First-principles data

1. post-reaction adduct of the gas-phase exchange reaction PtCl2(CO)2 + Al(N(CH3)2)3 → Pt(N(CH3)2)Cl(CO)2 + Al(N(CH3)2)2Cl, singlet: PBE0-D3(BJ)//ωB97X-D3(BJ) (remark: not checked against measurements) 298 K enthalpy referenced to the isolated reactants -154.6 kJ mol⁻¹
2. intermediate formed when TaH2Br3 undergoes gas-phase ligand exchange with AlH3 to yield TaH3Br2 and AlH2Br, singlet, with both the old and the new bonds: PW6B95-D3(BJ)//ωB97X-D3(BJ) (remark: not checked against measurements) 298 K enthalpy referenced to the isolated reactants -136.9 kJ mol⁻¹
3. intermediate of the gas-phase ligand exchange Ni(EtCp)2 + Al(CH3)3 → Ni(EtCp)(CH3) + Al(EtCp)(CH3)2, triplet, with both the old and the new bonds: ωB97M-V//ωB97X-D3(BJ) (remark: not checked against measurements) 298 K enthalpy referenced to the isolated reactants 10.2 kJ mol⁻¹
4. entrance-channel complex of the gas-phase GaHF2 + BH3 → GaH2F + BH2F exchange reaction, singlet: PW6B95-D3(BJ)//ωB97X-D3(BJ) (remark: not checked against measurements) 298 K enthalpy referenced to the isolated reactants -108.2 kJ mol⁻¹
5. the reactant complex of the gas-phase protolysis Ru(MeCp)2 + HCOOH → Ru(HCOO)(MeCp) + MeCpH, singlet; MeCpH: 1-methylcyclopentadiene: PW6B95-D3(BJ)//ωB97X-D3(BJ) (remark: not checked against measurements) 298 K enthalpy referenced to the isolated reactants -29.8 kJ mol⁻¹
6. intermediate formed when NiCl2 undergoes gas-phase ligand exchange with Ga(CH3)3 to yield Ni(CH3)Cl and Ga(CH3)2Cl, triplet, with both the old and the new bonds: PW6B95-D3(BJ)//ωB97X-D3(BJ) (remark: not checked against measurements) 298 K enthalpy referenced to the isolated reactants -91.3 kJ mol⁻¹
7. reactant complex of the gas-phase abstraction Rh(EtCp)(CO)2 + CH3 → Rh(cyclo[C(CHCH3)CHCHCHCH])(CO)2 + CH4, doublet: PBE0-D3(BJ)//ωB97X-D3(BJ) (remark: not checked against measurements) 298 K enthalpy referenced to the isolated reactants -5.3 kJ mol⁻¹
8. reactant complex of the gas-phase protolysis WHCp2I + HI → WCp2I2 + H2, singlet: r²SCAN-D4//ωB97X-D3(BJ) (remark: not checked against measurements) 298 K enthalpy referenced to the isolated reactants -23.8 kJ mol⁻¹
9. product complex of the gas-phase ligand exchange MoO2(acac)2 + SiH2Cl2 → MoO2(acac)Cl + SiH2ClOC(CH3)(CHC(CH3)(O)), singlet; acac: acetylacetonate: ωB97M-V//ωB97X-D3(BJ) (remark: not checked against measurements) 298 K enthalpy referenced to the isolated reactants -35.2 kJ mol⁻¹
10. reactant complex of the gas-phase protolysis Ti(CH3CH(CH3)O)4 + HCOOH → Ti(CH3CH(CH3)O)3(HCOO) + CH3CH(CH3)OH, singlet: PW6B95-D3(BJ)//ωB97X-D3(BJ) (remark: not checked against measurements) 298 K enthalpy referenced to the isolated reactants -57.3 kJ mol⁻¹
11. product complex for the gas-phase ligand-exchange reaction WOF4 + SiH2I2 → WOF3I + SiH2FI, singlet: PBE0-D3(BJ)//ωB97X-D3(BJ) (remark: not checked against measurements) 298 K enthalpy referenced to the isolated reactants -39.9 kJ mol⁻¹
12. the product complex of the gas-phase protolysis ZrHF3 + H2 → ZrH2F2 + HF, singlet: ωB97M-V//ωB97X-D3(BJ) (remark: not checked against measurements) 298 K enthalpy referenced to the isolated reactants 183.1 kJ mol⁻¹
13. Ga(CH3)3···O pre-reaction complex for gas-phase abstraction leading to Ga(CH2)(CH3)2 + OH, triplet: PBE0-D3(BJ)//ωB97X-D3(BJ) (remark: not checked against measurements) 298 K enthalpy referenced to the isolated reactants -117.8 kJ mol⁻¹
14. reactant complex of the gas-phase abstraction Ir(MeCp)(chd) + F → Ir(cyclo[C(CH2)CHCHCHCH])(chd) + HF, doublet; chd: 1,3-cyclohexadiene: PBE0-D3(BJ)//ωB97X-D3(BJ) (remark: not checked against measurements) 298 K enthalpy referenced to the isolated reactants -179.5 kJ mol⁻¹
15. intermediate of the gas-phase ligand exchange Nb((CH3)3CN)(N(CH3)2)3 + Al(CH3)2Cl → Nb((CH3)3CN)(N(CH3)2)2Cl + Al(N(CH3)2)(CH3)2, singlet, with both the old and the new bonds: r²SCAN-D4//ωB97X-D3(BJ) (remark: not checked against measurements) 298 K enthalpy referenced to the isolated reactants -150.2 kJ mol⁻¹
16. reactant adduct of the vapor-phase abstraction step MoO2Cl2 + GeH3 → MoO2Cl + GeH3Cl, doublet: r²SCAN-D4//ωB97X-D3(BJ) (remark: not checked against measurements) 298 K enthalpy referenced to the isolated reactants -18.4 kJ mol⁻¹
17. intermediate formed when Rh(CH2CHCH2)3 undergoes gas-phase ligand exchange with TiCl4 to yield Rh(CH2CHCH2)2Cl and Ti(CH2CHCH2)Cl3, singlet, with both the old and the new bonds: r²SCAN-D4//ωB97X-D3(BJ) (remark: not checked against measurements) 298 K enthalpy referenced to the isolated reactants 13.2 kJ mol⁻¹
18. the reactant complex of the gas-phase abstraction Ga(CH3)3 + CF3 → Ga(CH2)(CH3)2 + CHF3, doublet: PW6B95-D3(BJ)//ωB97X-D3(BJ) (remark: not checked against measurements) 298 K enthalpy referenced to the isolated reactants -8.4 kJ mol⁻¹
19. reactant adduct of the vapor-phase abstraction step Al(CH3)3 + NH2 → Al(CH2)(CH3)2 + NH3, doublet: PBE0-D3(BJ)//ωB97X-D3(BJ) (remark: not checked against measurements) 298 K enthalpy referenced to the isolated reactants -129.9 kJ mol⁻¹
20. the reactant complex of the gas-phase ligand exchange CuI + AlH(CH3)2 → CuH + Al(CH3)2I, singlet: PBE0-D3(BJ)//ωB97X-D3(BJ) (remark: not checked against measurements) 298 K enthalpy referenced to the isolated reactants -134.8 kJ mol⁻¹
21. intermediate formed when ReCl5 undergoes gas-phase ligand exchange with BH3 to yield ReHCl4 and BH2Cl, triplet, with both the old and the new bonds: r²SCAN-D4//ωB97X-D3(BJ) (remark: not checked against measurements; strong spin-orbit coupling is left out) 298 K enthalpy referenced to the isolated reactants -90.3 kJ mol⁻¹
22. gas-phase product complex Co(N(CH3)2)(CO)3·CH3CHCH2 from the protonolysis Co(CH2CHCH2)(CO)3 + HN(CH3)2, singlet: r²SCAN-D4//ωB97X-D3(BJ) (ωB97X-V for some structures) (remark: not checked against measurements) 298 K enthalpy referenced to the isolated reactants 52.5 kJ mol⁻¹
23. pre-reaction complex of the gas-phase protolysis TiHF3 + H2 → TiH2F2 + HF, singlet: ωB97M-V//ωB97X-D3(BJ) (remark: not checked against measurements) 298 K enthalpy referenced to the isolated reactants 1.5 kJ mol⁻¹
24. intermediate of the gas-phase ligand exchange MoO2(acac)2 + SiH3N(CH3)2 → MoO2(N(CH3)2)(acac) + SiH3OC(CH3)(CHC(CH3)(O)), singlet, with both the old and the new bonds; acac: acetylacetonate: PW6B95-D3(BJ)//ωB97X-D3(BJ) (ωB97X-V for some structures) (remark: not checked against measurements) 298 K enthalpy referenced to the isolated reactants -10.5 kJ mol⁻¹
25. the reactant complex of the gas-phase abstraction Ir(acac)(CO)2 + O → Ir(CH3C(O)CHC(CH2)O)(CO)2 + OH, triplet; acac: acetylacetonate: ωB97M-V//ωB97X-D3(BJ) (remark: not checked against measurements) 298 K enthalpy referenced to the isolated reactants -94.4 kJ mol⁻¹
26. intermediate of the gas-phase silylation Rh(Me-amd)(CO)2 + Si2H6 → Rh(SiH3)(CO)2 + SiH3N(C(CH3)(NCH3))(CH3), singlet, whose only reacting bonds are the old Rh-N and the new Rh-Si; Me-amd: N,N'-dimethylacetamidinate: PBE0-D3(BJ)//ωB97X-D3(BJ) (remark: not checked against measurements) 298 K enthalpy referenced to the isolated reactants -57.2 kJ mol⁻¹
27. entrance-channel complex of the gas-phase Ga(C2H5)2(CH3) + Al(CH3)3 → Ga(C2H5)(CH3)2 + Al(C2H5)(CH3)2 exchange reaction, singlet: PBE0-D3(BJ)//ωB97X-D3(BJ) (remark: not checked against measurements) 298 K enthalpy referenced to the isolated reactants -69.3 kJ mol⁻¹
28. entrance-channel complex of the gas-phase TaH3Br2 + SiH4 → TaH4Br + SiH3Br exchange reaction, singlet: ωB97M-V//ωB97X-D3(BJ) (remark: not checked against measurements) 298 K enthalpy referenced to the isolated reactants -19.5 kJ mol⁻¹
29. the reactant complex of the gas-phase protolysis TiF4 + CH3CH2OH → Ti(CH3CH2O)F3 + HF, singlet: PBE0-D3(BJ)//ωB97X-D3(BJ) (remark: not checked against measurements) 298 K enthalpy referenced to the isolated reactants -56.4 kJ mol⁻¹
30. reactant complex of the gas-phase oxidative addition Rh(hfac)(CO) + CH3OH → RhH(CH3O)(hfac)(CO), singlet; hfac: hexafluoroacetylacetonate: PW6B95-D3(BJ)//ωB97X-D3(BJ) (remark: not checked against measurements) 298 K enthalpy referenced to the isolated reactants -117.0 kJ mol⁻¹